Simulation summary

Fe3CoNi8 (Pmmm), -2.4% biaxial strain in the (001) plane by MACE-MPA-0 (machine-learned potential) -> energy difference ΔE with respect to the unstrained lattice 12.66 meV per atom, average in-plane stress (tensile positive) -8.049 GPa
tin(IV) sulfide (SnS2) (#227), (001)-plane biaxial strain: +1.5% by PET-OMat-S (machine-learned potential) -> energy difference ΔE with respect to the unstrained lattice 2.141 meV per atom, average in-plane stress (tensile positive) 0.904 GPa
ordered Ta0.5Nb0.5N (#187), uniaxial [11-20] strain of +4.5%, laterally clamped by PET-OMat-S (machine-learned potential) -> energy difference ΔE with respect to the unstrained lattice 38.44 meV per atom, uniaxial stress (tension positive) 23.66 GPa
intermetallic Ag4Cu3Al (#25), under biaxial strain of +3% in the (100) plane, other dimensions fixed by r2SCAN meta-GGA (remark: doubtful) -> energy difference ΔE with respect to the unstrained lattice 18.91 meV per atom
ordered HgSe0.25Te0.75 (#160), (0001)-plane biaxial strain: -3% by GGA-PBEsol -> energy difference ΔE with respect to the unstrained lattice 14.61 meV per atom, average in-plane stress (tensile positive) -2.356 GPa
hafnium zirconium sulfide (HfZr2S6) (#164), (0001)-plane biaxial strain: -4.5% by DFT-LDA -> energy difference ΔE with respect to the unstrained lattice 49.02 meV per atom, average in-plane stress (tensile positive) -4.446 GPa
intermetallic TiNbMo2 (#44), uniaxial [100] strain of +1.6%, laterally clamped by PET-OMat-S (machine-learned potential) -> energy difference ΔE with respect to the unstrained lattice 3.767 meV per atom, uniaxial stress (tension positive) 4.516 GPa
Ta2WCN2 (Pm), +3.6% uniaxial strain along [001], other dimensions held by r2SCAN meta-GGA (remark: doubtful) -> energy difference ΔE with respect to the unstrained lattice 23.68 meV per atom
anatase titania, (001)-plane biaxial strain: -1.2% by MACE-MPA-0 (machine-learned potential) -> energy difference ΔE with respect to the unstrained lattice 2.539 meV per atom, average in-plane stress (tensile positive) -2.780 GPa
Hg2CuTi-type CoSiTi2, (001)-plane biaxial strain: -2% by MACE-MPA-0 (machine-learned potential) -> energy difference ΔE with respect to the unstrained lattice 4.238 meV per atom, average in-plane stress (tensile positive) -2.251 GPa
MoCo2 (Fd-3m), +2.4% biaxial strain in the (001) plane by EAM (force field) -> energy difference ΔE with respect to the unstrained lattice 10.08 meV per atom, average in-plane stress (tensile positive) 5.012 GPa
rutile-type silicon dioxide, applied [110]–[001] shear of +1.5% by PET-OMat-S (machine-learned potential) -> energy difference ΔE with respect to the unstrained lattice 1.303 meV per atom, shear stress τ 3.443 GPa